Simulation summary

| Formula | Functional | Remark | Thermochemical reaction threshold ΔE(0 K) [eV] |
|---|---|---|---|
| gas-phase dissociative ionization e⁻ + SiMe(SiH3) → SiMe⁺ + SiH3 + 2 e⁻ | r²SCAN-D4//ωB97X-D3(BJ) | not checked against measurements | 9.57 |
| polar dissociation of an isolated MoFCl molecule to MoCl⁺ and F⁻ by electron impact | ωB97M-V//ωB97X-D3(BJ) | not checked against measurements | 9.76 |
| gas-phase EI fragmentation pathway SbH<sub>2</sub>(SiH<sub>3</sub>) + e⁻ → [SbH<sub>2</sub>]⁺ + SiH<sub>3</sub> + 2e⁻ | PBE0-D3(BJ)//ωB97X-D3(BJ) | not checked against measurements | 11.17 |
| gas-phase negative ion formation via e⁻ + AlF<sub>2</sub>I → AlF<sub>2</sub>⁻ + I | ωB97M-V//ωB97X-D3(BJ) | not checked against measurements | 1.38 |